crystal	symmetry	system	functional	remark	result
W substituting for Ru at the coincidence interface of RuAl(110) with Si-terminated 3C-SiC(111)	-	Ru-site substitutional solute 3.4 Å off the interface plane, 1 solute per 1.64 nm², 13:20 surface-cell ratio, 16.1° in-plane rotation, SiC under 0.8% and -1.3% strain	DFT (r2SCAN)	not checked against measurements; an idealized interface, with no sites tried inside the SiC; the host has moments that may be an artifact	impurity segregation energy with respect to a substitutional lattice site in bulk RuAl (negative if bound) -0.04 eV
the aqueous cleavage of the Ga-P bond of GaCl2(H2O)-PH2 (a cluster model of GaP) by HBr	-	3 further explicit waters, etchant at 1 mol/L, its parts already together, a path on which the metal first binds the new group	PBE0-D3(BJ)/SMD//B3LYP-D4	this method missed its lab check; includes the metal's uptake of water; the metal may hold too few waters	relative Gibbs free energy of INT1 vs. separated reactants (bond intact, no new non-water group on the metal, 25 °C) 6.3 kJ/mol
Ga2O3 (amorphous)	-	14 non-hydroxyl O atoms (those within 4 Å of the defect) at interstitial H (charge -1; as a hydroxyl; nearest metals Ga at 2.4 Å, Ga at 2.5 Å, Ga at 2.8 Å, Ga at 3.0 Å and Ga at 3.0 Å)	DFT (r2SCAN)	not checked against measurements; a learned potential made the glass; metals trap two of the electrons; includes a lasting rearrangement of the glass; without the cell's charged background, about 0.2 eV higher per unit of positive charge	site-averaged initial-state O 1s CLBE shift relative to the same sites without the defect -0.13 eV
Ni(111) (clean surface)	-	ordered monolayer of the thiol C12H26S (R-SH → RS* + ½ H2, R = dodecyl), grafting density 5.5 molecules/nm², 2 per simulation cell	r2SCAN+rVV10 on rev-vdW-DF2 geometries	not checked against measurements; not fully relaxed	energy of reaction per attached molecule starting from the unfunctionalised substrate and the gas (negative if downhill) -2.78 eV
Si(100)-2×1 surface with one OH and one H per dimer and all OH groups aligned on one side of the row	-	reaction O-H* + O-Zr(C5H5)(NMe2)2* → (O)2Zr(C5H5)(NMe2)* + HNMe2 (later ligand exchange; following O-H* + ZrCp(NMe2)3 → O-Zr(C5H5)(NMe2)2* + HNMe2; the grafted Zr is bonded to one O of the surface), simulation cell of area 1.18 nm²	rev-vdW-DF2//r2SCAN+rVV10	not checked against measurements; may be largely strain	reaction energy to the separated products 0.04 eV; surface reaction energy before desorption of the gaseous product -0.52 eV; ΔE for desorption of the volatile product 0.56 eV
B-Ta2O5	C2/c	interstitial Co	DFT (r2SCAN)	this charge state isn't settled	Bader charge of the Co atom in charge state +5 1.74 e; Bader charge of the Co atom in charge state +4 1.67 e; Bader charge of the Co atom in charge state +3 1.49 e; Bader charge of the Co atom in charge state +2 1.37 e; Bader charge of the Co atom in charge state +1 1.03 e; Bader charge of the Co atom in charge state -1 0.40 e
Si–O bond cleavage in Si(OSiH3)3-OH (a cluster model of SiO2) by H3PO4 together with H3O⁺ in aqueous solution	-	associative route in 1 M pre-associated etchant with 3 extra explicit solvent waters	PBE0-D3(BJ)/SMD//B3LYP-D4	this method missed its lab check	free energy of the pre-reaction complex with respect to the isolated reactants at 25 °C 25.8 kJ/mol; Gibbs free energy of the first transition state (Si-O bond formation and H transfer) relative to the separated reactants at 25 °C 68.1 kJ/mol; Gibbs energy of the addition intermediate at 25 °C measured from the isolated reactants 66.7 kJ/mol; free energy of the product complex with respect to the isolated reactants at 25 °C 11.4 kJ/mol
bare InN(11-20)	-	reaction NH3(g) → NH2* + H* (dissociative adsorption; NH2 goes to the In atom and H to the N atom) at two bonded surface atoms (bare In and bare N), surface supercell of 1.40 nm²	HSE06-D3(BJ)//r2SCAN+rVV10	r2SCAN+rVV10 missed its lab check on barriers	activation barrier relative to the adsorbed state 1.23 eV; ETS − E(separated reactants) -0.33 eV; ΔE‡_rev 1.08 eV
shorted capacitor of wurtzite Al0.67Sc0.33N (0001) on Pt(111) and under Zr-ended ZrN(111)	-	8 cation planes thick, ordered alloy with zigzag chains of the rarer cation, fcc Pt and rock-salt ZrN strained to fit the film, abrupt single-domain model, polarized toward the top interface	r2SCAN+rVV10	the same calculation in HSE06 missed its lab check	Φn (P pointing away from the interface) 1.68 eV; Φn (P pointing toward the interface) 0.40 eV; φBp at the interface where P points from the electrode into the film 1.33 eV; Schottky barrier for holes ΦBp (P toward the contact) 2.61 eV
hydroxylated m-HfO2(-111) with 2.3 terminal and 2.3 bridging OH groups per nm²	-	reaction O-H* + O-Ga(OH)2* → (O)2Ga(OH)* + H2O (condensation; following O-H* + GaMe3 → O-GaMe2* + CH4 and then O-GaMe2* + H2O → O-GaMe(OH)* + CH4 and then O-GaMe(OH)* + H2O → O-Ga(OH)2* + CH4; the grafted Ga is bonded to one O and one OH of the surface), surface supercell of 1.31 nm²	transition-state theory on HSE06-D3(BJ)//r2SCAN+rVV10	not checked against measurements; the products lie above the transition state	log10 k (k in s⁻¹) at 100 °C -4.7; log10 k (k in s⁻¹) at 200 °C -1.1; log10 k (k in s⁻¹) at 300 °C 1.3; log10 k (k in s⁻¹) at 400 °C 2.9
dissociation of Al(C2H5)3* into Al(C2H5)2* and C2H5* on the Al/Ir-terminated IrAl(110) surface precovered with 15.6 Ir atoms per nm²	-	A = 1.02 nm²	harmonic transition-state theory on optB88-vdW//rev-vdW-DF2	the same calculation in rev-vdW-DF2 missed its lab check on clean surfaces' barriers; no saddle, as the path falls straight to the products; may be too fast, as any rise to the separated fragments isn't counted	log10 of the reactive sticking coefficient at 300 °C 0.0
amorphous oxide of In and Ga in the atomic ratio 1:5	-	Ga atom (bonded to 4 O; to 5 O without the defect; 2.53 Å from the defect) at an O vacancy (charge +2; the missing O was bonded to 3 Ga; nearest metals Ga at 1.8 Å, Ga at 2.3 Å, Ga at 2.4 Å, Ga at 2.5 Å and In at 3.5 Å)	DFT (r2SCAN)	not checked against measurements; a learned potential made the glass; without the cell's charged background, about 0.2 eV higher per unit of positive charge; with the core hole its sign may differ	initial-state contribution to the Ga 1s binding energy shift from the average over Ga atoms in the defect-free film -0.05 eV; initial-state Ga 1s core-level binding energy shift relative to the same atom in the defect-free structure 0.20 eV
Zn4SeS3	P-43m	interstitial N atom, ordered alloy	DD-RSH-CAM	a lower state may be missing; a charge may not be stable; this method missed its lab check	charge-state transition level (−3/−1) referenced to the VBM 3.59 eV; charge-state transition level (−3/−1) under the CBM 0.12 eV
fourth transition state in the aqueous cleavage of the Si-O bond of Si(OSi(OH)3)F2-OSi(OH)3 (a cluster model of SiO2) by water (helped by H3PO4)	-	3 further explicit waters, etchant at 1 mol/L, associative path; at this point: Si-O breaks	ωB97M-V/SMD//B3LYP-D4	-	WBI(Si–O_leaving) 0.22; IAO atomic charge at the Si centre 2.03 e; intrinsic atomic orbital (IAO) charge of the departing oxygen -0.87 e
single Mo adatom on Al(111) with Ta in a quarter of its top layer	-	-	RPBE	not checked against measurements; the added element's arrangement is assumed	lowest hopping diffusion barrier 1.128 eV; adatom–substrate atom exchange barrier 1.128 eV
α-cristobalite SiO2(101) with 4.9 single silanols per nm²	-	reaction O-GaMe2* + MeNH2 → O-GaMe(NHMe)* + CH4 (co-reactant's ligand exchange; following O-H* + GaMe3 → O-GaMe2* + CH4; the grafted Ga is bonded to one O and one OH of the surface), 1.63 nm² cell	r2SCAN+rVV10	charges from the smooth valence density	net Bader charge of the reacting O at the TS -1.51 e; net Bader charge of the reacting Ga at the TS 1.61 e; net Bader charge of the reacting C at the TS -0.50 e; net Bader charge of the reacting N at the TS -1.31 e
elementary step SiH2Cl2* → SiH2Cl* + Cl* on NiSi(111) (Ni/Si termination, PF3 precoverage 2.6 nm⁻²)	-	A = 1.16 nm²	RPBE//rev-vdW-DF2	the saddle is mainly another motion than the bond's breaking; the reactant is unbound in this method, so this means little	transition-state energy relative to the adsorbed reactant 0.87 eV
non-polar orthorhombic (Pbcn) HfO2 with Sc on 9.38% of the cation sites and V on 9.38% of the cation sites	-	stress-free, one quasi-random Hf26Sc3V3O64 cell	DFT (PBEsol)	not checked against measurements	energy relative to the polar orthorhombic Pca2_1 phase 23.3 meV per formula unit
polar o-phase (Pca21) Hf0.5Zr0.5O2 (101) film with 8 layers of metal ions and vacuum on both sides	-	alternating hafnium and zirconium planes, polar along c, oxygen atoms added in peroxide form, 1 for every 37 Å² of each face	r2SCAN+rVV10	not checked against measurements; it may have no barrier to the lower form; only metastable	interlayer relaxation between cation layers 1 and 2 relative to the bulk (numbered from the positive polar surface) -25.0 %; interlayer relaxation between cation layers 2 and 3 relative to the bulk (numbered from the positive polar surface) 13.5 %; interlayer relaxation between cation layers 3 and 4 relative to the bulk (numbered from the positive polar surface) -6.0 %; interlayer relaxation between cation layers 4 and 5 relative to the bulk (numbered from the positive polar surface) 1.1 %; interlayer relaxation between cation layers 5 and 6 relative to the bulk (numbered from the positive polar surface) 1.0 %; interlayer relaxation between cation layers 6 and 7 relative to the bulk (numbered from the positive polar surface) 4.2 %
SiH3Cl adsorbed on Si-terminated CoSi2(111) precovered with 3.4 acac per nm²	-	1.49 nm² cell, acac: acetylacetonate	optB88-vdW//rev-vdW-DF2	the same calculation in rev-vdW-DF2 missed its lab check on clean surfaces; the layer has a lower arrangement that the search missed	adsorption energy E_ads (negative = bound) -0.31 eV
zinc-blende GaP	F-43m	Cd–vacancy complex (Cd_Ga–Va_P), charge +2, atom: Cd with 3 P at 2.45 Å, part of the defect	PBEsol ΔSCF on r2SCAN geometries	such values missed their lab check, which had only other elements; one k-point can split like atoms by about 0.3 eV	ΔEB(Cd 3d) relative to Cd_Ga (q = -1) 1.36 eV
the second transition state in the aqueous cleavage of the W-O bond of WO2(OH)-OWO2OH (a cluster model of WO3) by H2PO4⁻	-	3 further explicit waters, etchant at 1 mol/L, a path on which the metal first binds the new group; at this point: W-O forms	B3LYP-D4/C-PCM	-	W–O(leaving group) distance 1.867 Å; imag. freq. (abs. value) 56 cm^-1; internuclear distance of the nascent W–O bond 2.819 Å; angle between the forming bond and the leaving-group bond 81 °
Ta-site Ti in amorphous Ta40W35Si25	-	average over sites	DFT (r2SCAN)	a learned potential made the glass	net Bader charge of Ti 1.23 e; Bader region volume of the Ti atom 10.1 Å3; magnetic moment of the titanium atom, m(Ti) 0 μB; d_min(Ti–X), X = any neighbouring atom 2.50 Å
gaseous Co(CO)2(NO)(NH3)	-	name: amminedicarbonyl(nitrosyl)cobalt	binary-encounter-Bethe (BEB) theory on G0W0 levels//ωB97X-D3(BJ)	not checked against measurements; spin-contaminated	peak electron-impact total ionization cross section (TICS) 17.1 Å²; electron ionization (EI) cross-section peak energy 96 eV
Si0.5Ge0.5(100)(2×1) surface with one hydrogen atom bonded to each end of every dimer	-	Si atom (in C4H12NSi; bonded to 2 H and N, and to Si of the surface) of the adsorbed product of the step Si-H* + SiH2(NEt2)2 → Si-SiH2(NEt2)* + HNEt2, adsorbed at a surface density of 0.82 × 10¹⁴ per cm²	HSE06 ΔSCF on r2SCAN+rVV10 geometries	its lab check passed, but had no case like this; one random arrangement of the alloy; the product may have lower forms	binding energy Eb of the silicon 2p3/2 level with respect to the vacuum level of the surface without adsorbates (calibrated to one measured line) 104.91 eV; Si 2p3/2 binding energy shift relative to the substrate peak 0.91 eV
V–O bond cleavage in VO(OH)2-OVO(OH)2 (a cluster model of V2O5) by H2O2 in aqueous solution with the reagent's O–O bond left intact	-	3 added explicit waters, c(etchant) = 1 mol/L, via initial addition of the new group to the metal	PBE0-D3(BJ)/SMD//B3LYP-D4	this method missed its lab check; the change with temperature is unreliable; the metal has fewer neighbors than in many solids, so may react far more easily than its film; the metal may hold too few waters; ωB97M-V's barriers on metals are below measured ones; forms with a further bridge, which can be much lower, were left out	log10 of the per-bond transition state theory rate in s⁻¹ at 80 °C in 1 M etchant 4.5
zinc-blende GaAs	F-43m	Co substitutional on Ga, charge -1, spin 3/2, about Td symmetry, nucleus: Co with 4 As at 2.42 Å, part of the defect and with the most spin	hybrid DFT (HSE06)	-	spin-up minus spin-down electron count in the atom's Voronoi cell 2.583 electrons; atomic s spin population ρs (PAW sphere) 0.017 electrons; local p-channel spin population (PAW-sphere projection) 0.064 electrons; d-projected spin magnetization within the atom's PAW sphere 2.394 electrons
isolated N adatom on Re(0001)	-	-	r2SCAN+rVV10	-	minimum adatom–Re distance in the ground-state adsorption geometry 1.95 Å; adatom height at the lowest-energy site, relative to the outermost atom of the clean surface 1.13 Å; net Bader charge at the lowest-energy adsorption site -1.17 e; abs(μ_spin) on the adatom (Hirshfeld, lowest site) 0.00 μB; E_hcp − E_fcc -0.195 eV
WZ AlN(0001) between (0001)-oriented ruthenium plates with no voltage across them	-	8 cation planes thick, hcp Ru strained to fit the film, abrupt single-domain model, with 1/3 N removed for each outermost cation at its top interface, polarized away from the top interface	LDA on r2SCAN+rVV10 geometries	not checked against measurements; includes any change in the interface's reconstruction	energy change from the stoichiometric interface (relative to N2 at 0 K, uncorrected) 2.98 eV per N removed
cubic Y2O3	Ia-3	Hf on Y's site, charge 0, spin 1/2, on the Y site with 6 O at a mean 2.28 Å, about C1 symmetry	PBEsol on HSE06 geometries	-	net unpaired spin on all hafnium atoms combined 0.01 electrons; net unpaired spin on all oxygen atoms combined 0.41 electrons; net unpaired spin on all yttrium atoms combined 0.59 electrons
β-Si3N4 (0001) with surface densities of 6.0 nm⁻² for NH2 and 6.0 nm⁻² for NH	-	C atom (in C4H10O2Sb; bonded to 3 H and C; one of 2 alike) of the adsorbed product of the step N-H* + Sb(OEt)3 → N-Sb(OEt)2* + EtOH, adsorbed at a surface density of 0.67 × 10¹⁴ per cm²	r2SCAN on r2SCAN+rVV10 geometries	the product may have lower forms	Bader atomic charge q(C) in the electronic ground state 0.01 e; range (max − min) of C 1s shifts over like atoms in the initial-state approximation 0.10 eV
unpassivated θ-TaN(0001), Ta-terminated	-	ordered monolayer of the carboxylic acid C19H38O2 (R-COOH → RCOO* + ½ H2, R = octadecyl), grafting density 4.48 molecules/nm², 1 per simulation cell	rev-vdW-DF2	this kind of calculation missed its lab check; a carboxylate has bent over, and binds through its carbon too	monolayer height, measured from the uncoated surface's highest atom to the molecules' highest atom with H omitted 19.6 Å